Simulation summary

1. CaCo4In6 in I-42m, tetragonal: HSE06 hybrid DFT net spin moment 0.59 μ_B/atom